[r2SCAN] Pca21-phase Hf0.5Zr0.5O2 with scandium on 6.25% of its cation sites, 1.56% of its O sites vacant to compensate and a further 3.12% vacant without compensation, unstressed, one Hf15Zr15Sc2O61 SQS, +P to −P along the lowest unconstrained path located, 32 f.u. switched (remark: not checked against measurements; its saddle is one of uniform reversal; a path that begins at a vacancy wasn't tried): polarisation switching barrier = 43.5 meV per formula unit
[r2SCAN+SOC + Boltzmann transport with a constant mean free path] Ca1 Sn3 (space group Pm-3m, cubic), r2SCAN-relaxed structure (remark: the same calculation in r2SCAN missed its lab check; the lattice has imaginary phonons at 295 K in one or more functionals): single-band carrier concentration at 295 K from the absolute value of the mean RH = 1.72 ×10²² cm⁻³, μH(295 K) per nm of mean free path = 1.72 cm² V⁻¹ s⁻¹
[PBE0-D3(BJ)//ωB97X-D3(BJ)] gas-phase dissociative electron attachment e⁻ + Al(nBu)Cl2 → AlCl2⁻ + nBu (remark: not checked against measurements): 0 K thermochemical limit for the reaction = 1.07 eV
[HSE06] substitutional fluorine on the oxygen site in an orthorhombic Hf0.5Zr0.5O2 capacitor with TiN(111) top and bottom electrodes, 1.1 Å from the outermost atomic plane of the electrode at interface 1, coordinated by 3 Ti and 1 Zr, 6.3×10¹³ cm⁻² (remark: one site in one model; includes another atom's leaving its site; run without spin; not checked against measurements): E^f at EF of the metal electrode, vs. F2 and O2 molecules = 0.73 eV
[rev-vdW-DF2] Ti(CH3C(CH2)CH3)(N(CH3)2)2Cl adsorbed on Al-terminated γ-TiAl(110) (remark: some starts fell apart, so it may be short-lived): internal Ti-H bond length of the adsorbate = 2.11 angstrom, length of the longest C-C bond within the adsorbed species = 1.54 angstrom, longest intra-adsorbate Ti-N bond length = 2.38 angstrom, internal C-N bond length of the adsorbate = 1.48 angstrom, internal Ti-Cl bond length of the adsorbate = 2.46 angstrom
[rev-vdW-DF2] H2* dissociation to 2 H* on acac/Ir(111) at 3.1 acac/nm², 1.61 nm² cell, acac: acetylacetonate (remark: not checked against measurements; an adsorbed state may be short-lived; only a state on top of the layer, and a chemisorbed one may have been missed; it may split as it lands; the layer rearranges into a lower form than its reference; the layer has a lower arrangement that the search missed; the search may have missed a lower arrangement of the layer): reaction energy E_rxn, non-interacting separate adsorbates = -0.63 eV
[RPBE on r2SCAN geometries] C1 Hf1 (space group Fm-3m, cubic), vacancy-mediated Cu diffusion, replacing carbon, with a carbon-site vacancy as its partner (remark: not checked against measurements): solute–vacancy binding enthalpy at 0 K (positive when the pair is bound) = 0.15 eV
[r2SCAN] GaN (P63mc) with Ge on 6.25% of the Ga sites (2.7×10²¹ cm⁻³), periodic array of neutral dopants, at the undoped r2SCAN lattice, no spin-orbit coupling (remark: the same calculation in HSE06 missed its lab check): calculated change in Eg on adding as many electrons to the undoped host in jellium = -0.053 eV, blue shift of the absorption edge of the undoped host at the same electron concentration in jellium = 2.169 eV, optical mass of the pristine host at the same free-electron density with compensating jellium = 0.637 mₑ, unscreened plasma frequency of the undoped host with the same number of electrons in a jellium background = 2.44 eV
[ωB97M(2)//PBE0-D3(BJ)] gas-phase reaction Sr(OtBu)2 → Sr(OtBu) + OtBu (remark: not checked against measurements): bond dissociation energy at 298 K (as an enthalpy) = 381.4 kJ mol⁻¹
[r2SCAN] N_O defect in a-In-Ga-Zn-O with a cation ratio of In:Ga:Zn = 1:1:2, O site originally coordinated by two Ga at 1.84 and 1.88 Å and one Zn at 1.97 Å (remark: a learned potential made the glass; not checked against measurements, and a related check on crystals missed; a single hole may be bound too weakly; one site in one model): (−/0) thermodynamic transition level below the conduction band edge = 0.19 eV, (−/0) thermodynamic transition level above the valence band edge = 1.18 eV
[ωB97M-V//ωB97X-D3(BJ)] gaseous Sb(OEt)3, name: triethoxoantimony: weight of Sb-centered 5p orbitals in the relaxed anion's excess-electron orbital = 76 %, weight of O-centered 2p orbitals in the relaxed anion's excess-electron orbital = 19 %, RMS radius of the excess-electron orbital in the relaxed anion = 1.9 angstrom
[PBEsol (partly with r2SCAN force constants) + T-matrix and Boltzmann transport] rutile GeO2 (space group P42/mnm, tetragonal), F_O defect, defects of charge +1, no scattering by free electrons or holes, mean over crystal directions (remark: the same calculation in r2SCAN missed its lab check on dopants that give free carriers; the defect's scattering is probably a little low): κ_lat(300 K) at a defect concentration of 1×10¹⁷ cm⁻³ = 44.9 W m-1 K-1, 300 K lattice thermal conductivity at a defect density of 1E18 cm-3 = 44.9 W m-1 K-1, 300 K lattice thermal conductivity at a defect density of 1E19 cm-3 = 44.5 W m-1 K-1, lattice thermal conductivity at 300 K for a defect concentration of 1 × 10²⁰ cm⁻³ = 41.0 W m-1 K-1, phononic thermal conductivity at 300 K with 1 × 10²¹ defects per cubic centimetre = 27.1 W m-1 K-1
[rev-vdW-DF2] the reaction TaBr3* → TaBr2* + Br* on Si-terminated TaSi2(10-12) (remark: this method puts whole depositions too far uphill; the surface itself rearranges): reaction energy E_rxn, non-interacting separate adsorbates = -0.08 eV
[HSE06 on r2SCAN geometries] interstitial K in amorphous Nb2O5, εF = Eg/2, referenced to the VBM (remark: not checked against measurements; a learned potential made the glass): thermodynamically stable charge state = 1 e
[r2SCAN+rVV10] clean Si0.75Ge0.25(001)-2×1, band of the Ge-H stretch of GeH3 bonded to Si (one mode per cell) at the reacting site after the step GeH4(g) → GeH3* + H* (at the two atoms of one dimer (bare Si and bare Si)), cell area 2.4 nm² (remark: the product may have lower forms): harmonic frequency ω = 2134 cm^-1, Morse-estimated fundamental ν01 = 2057 cm^-1, harmonic frequency with H replaced by D = 1520 cm^-1
[binary-encounter-Bethe (BEB) theory on Hartree-Fock orbitals with an ωB97M-V threshold] gaseous OsF3, name: osmium trifluoride (remark: not checked against measurements; Hartree-Fock's electronic state may differ from DFT's): total electron ionization cross section at 100 eV = 7.05 Å², total electron ionization cross section at 200 eV = 6.46 Å², total electron ionization cross section at 500 eV = 4.27 Å², total electron ionization cross section at 1000 eV = 2.72 Å²